First-principles data

## 4H-SiC, pair made of phosphorus on the silicon site and vanadium on the silicon site, 4H polytype, charge 0, spin 1, on the quasi-cubic site of Si and the quasi-cubic site of Si, about C1 symmetry, nucleus: Si with 4 C at 1.84 to 1.90 Å, 3.09 Å from the atom with the most spin, mean of 2 alike
hybrid DFT (HSE06) results
remark: the isotropic part lacks core polarization
isotropic hyperfine constant a(²⁹Si): -16.4 MHz
anisotropic ²⁹Si hyperfine constant b (A∥ = a + 2b): -0.97 MHz

## Si, pair made of a substitutional aluminum impurity and a substitutional selenium impurity, charge 0, spin 1/2, about C3v symmetry, nucleus: Si with 4 Si at 2.36 Å, 4.5 Å from the atom with the most spin, mean of 3 alike
DD-PBE0 on HSE06 geometries results
remark: probably depends on the cell's size; the isotropic part lacks core polarization
isotropic hyperfine constant a(²⁹Si): -9.42 MHz
anisotropic ²⁹Si hyperfine constant b (A∥ = a + 2b): 0.05 MHz